Computed values

a-Sb$_5$Te$_{22}$S$_{73}$
functional: r2SCAN+rVV10
formation energy: 0.064 eV per atom

a-As$_{10}$Sb$_9$Se$_{81}$
functional: r2SCAN+D3
remark: a learned potential made the glass; the network and its density may be an artifact of the potential
formation energy: 0.002 eV per atom

a-As$_{18}$Te$_{19}$Se$_{63}$
functional: r2SCAN+rVV10
formation energy: 0.035 eV per atom

a-As$_{15}$Te$_{33}$Se$_{26}$S$_{26}$
functional: r2SCAN+rVV10
formation energy: 0.050 eV per atom

a-Ge$_6$Te$_{38}$Se$_{56}$
functional: r2SCAN+rVV10
formation energy: 0.035 eV per atom

amorphous Ge5Se58Te37
functional: r2SCAN+rVV10
formation energy: 0.053 eV per atom

a-Sb$_5$Te$_{23}$Se$_{72}$
functional: r2SCAN+rVV10
formation energy: 0.058 eV per atom